Calculated properties

Task: estimate the HSE06 result for interstitial O in amorphous InGaZnO4 of low density (4.75 g/cm³) (at a site where it rests at charge 0 as a peroxide ion, with O bonded to Ga at 1.94 Å, Zn at 2.21 Å, and O bonded to Ga at 2.05 Å, In at 2.21 Å) (remark: a learned potential made the glass; not checked against measurements, and a related check on crystals missed; a single hole may be bound too weakly; one site in one model; includes a lasting rearrangement of the glass).
Answer: effective correlation energy U -0.25 eV

Task: estimate the LAK + Boltzmann transport with a constant mean free path result for AgMgY (space group No. 189) (after r2SCAN structural relaxation) (remark: the same calculation in r2SCAN missed its lab check; so anisotropic that a polycrystal's value can lie far from the mean).
Answer: apparent carrier density from the size of the mean Hall coefficient at 295 K 2.70 ×10²² cm⁻³ and Hall mobility at 295 K per nm of mean free path 1.61 cm²/(V s)

Q: What does HSE06-D3(BJ)//r²SCAN+rVV10 give for HfCl4 adsorbed on a full inhibitor layer of ethanol (bound by EtOH + OH* → C2H5O* + H2O; 5.4 per nm²), less one molecule per cell, on amorphous Al2O3 with 7.2 OH per nm² (1.11 nm² cell) (remark: not checked against measurements; one patch of a glass that a learned potential made; the slab has a lower form)?
A: The molecular adsorption energy (negative if bound) is -1.57 eV.

Task: estimate the transition-state theory on optB88-vdW//r²SCAN+rVV10 result for the reaction AlMe3 → C3H8Al* + H* (by C-H scission; AlMe3 = trimethylaluminium) at a full inhibitor layer of acetic acid (bound by AcOH → C2H3O2* + ½ H2; 7.6 per nm²), less one molecule per cell, on pristine Ru(0001) (surface cell area 1.57 nm², p = 10 Pa) (remark: not checked against measurements; an unconfirmed saddle; the inhibitors move aside, over an unknown barrier; with estimated vibrations).
Answer: Arrhenius activation energy of the reaction from the adsorbed state (250 °C) 0.61 eV, log10 of the rate constant of the reaction from the adsorbed state in s⁻¹ (250 °C) 7.3, log10 of the reverse rate constant in s⁻¹ (250 °C) 6.2 and log10 of the reaction probability per collision (250 °C) -3.7

Q: What does PBE0-D3(BJ)//ωB97X-D3(BJ) give for the gas-phase dissociative ionization e⁻ + InMeCl2 → InMeCl⁺ + Cl + 2 e⁻ (remark: not checked against measurements)?
A: The thermochemical threshold energy at 0 K is 10.82 eV.

Task: estimate the transition-state theory on r²SCAN+rVV10 result for the reaction N-[C4H8O]* + Ru(EtCp)(dmpd) → N-Ru(EtCp)* + [C4H8O]dmpd* (Ru(EtCp)(dmpd) = (2,4-dimethylpentadienyl)(ethylcyclopentadienyl)ruthenium) at a full inhibitor layer of butanal (bound by butanal → C4H8O*; 0.9 per nm²) on amorphous Si3N4 with 4.3 NH2 and 4.3 NH per nm² (1.16 nm² cell, gas at 10 Pa) (remark: not checked against measurements; crowded by its periodic images; from a constrained structure, not a true saddle; its edge-sharing tetrahedra may be unusually reactive; one patch of a glass that a learned potential made; the final products' energy is unknown; the slab has a lower form; with estimated vibrations).
Answer: log10 of the net rate per site in s⁻¹, ignoring competing reactions (150 °C) -66.7, log10 of the net rate per site in s⁻¹, ignoring competing reactions (250 °C) -54.1 and log10 of the net rate per site in s⁻¹, ignoring competing reactions (350 °C) -45.5

Q: What does HSE06 + Boltzmann transport with a constant mean free path give for OsY3 (space group No. 62) (r²SCAN meta-GGA geometry, axes labelled b, a, c from longest to shortest) (remark: the same calculation in r2SCAN missed its lab check)?
A: The ordinary weak-field Hall coefficient at 295 K (negative if electron-like) (field along a) is -1.72 ×10⁻¹⁰ m³/C, the ordinary weak-field Hall coefficient at 295 K (negative if electron-like) (field along b) is -11.8 ×10⁻¹⁰ m³/C, the ordinary weak-field Hall coefficient at 295 K (negative if electron-like) (field along c) is -1.99 ×10⁻¹⁰ m³/C and the ordinary weak-field Hall coefficient at 295 K (negative if electron-like) (averaged over directions) is -5.16 ×10⁻¹⁰ m³/C.

Task: estimate the HSE06 on r²SCAN geometries result for an O atom (bonded to 2 In and 1 Zn; 2.77 Å from the defect) at an O vacancy holding one H (charge +1; as H on metal; the missing O was bonded to 1 In and 2 Zn; nearest metals In at 1.8 Å, Zn at 2.1 Å, Zn at 2.7 Å, In at 3.6 Å and In at 3.6 Å) in amorphous InZnO_x (In/Zn = 5/1) (remark: such values missed their lab check; a learned potential made the glass).
Answer: quadrupole coupling C_Q of ¹⁷O 5.27 MHz

Q: What does rev-vdW-DF2//PBE0-D3(BJ) give for the gas-phase reaction CH2CHOH → CH2CHO + H (remark: not checked against measurements)?
A: The reaction enthalpy at 298 K is 349.6 kJ/mol.

Task: estimate the transition-state theory on optB88-vdW//r²SCAN+rVV10 result for the reaction MoCl5 → MoCl5* (between the inhibitors) at a full inhibitor layer of 1-hexene (bound by BuCHCH2 → C6H11* + ½ H2; 3.4 per nm²) on pristine W(110) (surface cell area 1.48 nm², p = 10 Pa) (remark: not checked against measurements; from a constrained structure, not a true saddle; the adsorbed precursor is ionized, so this holds only at about one per cell; the inhibitors move aside, over an unknown barrier; the top may be a constrained point on the way into the layer; with estimated vibrations).
Answer: log10 of the net rate per site in s⁻¹, ignoring competing reactions (250 °C) 3.2, log10 of the net rate per site in s⁻¹, ignoring competing reactions (400 °C) 4.1 and log10 of the net rate per site in s⁻¹, ignoring competing reactions (550 °C) 4.0

Task: estimate the r2SCAN result for an In atom (neighbours O at 2.06, 2.13, 2.18, 2.18 and 2.19 Å; nearest metal Zn at 2.94 Å; 4.95 Å from the defect) at an O vacancy (charge +1; the missing O was bonded to 1 In and 3 Zn; nearest metals Zn at 1.3 Å, Zn at 1.7 Å, Zn at 2.3 Å, In at 2.6 Å and Zn at 3.3 Å) in amorphous InZnO_x (In/Zn = 1/5) (remark: a learned potential made the glass; it may ionize in a larger cell; this form is never the stable one in HSE06).
Answer: net s spin on the atom (in its PAW sphere) 0.003 electrons, net p spin on the atom (in its PAW sphere) 0.002 electrons and net d spin on the atom (in its PAW sphere) 0.001 electrons

Q: What does PBEsol ΔSCF on r²SCAN+rVV10 geometries give for a C atom (bonded to 2 H, O and C) of intact adsorbed BuOH on bare Mo(110) surface (coverage = 0.89/nm2) (remark: not checked against measurements)?
A: The core-level C 1s binding-energy shift (relative to C bonded to 2 H, O and C in gaseous BuOH, after adding the adsorbate-free surface's work function) is -0.70 eV.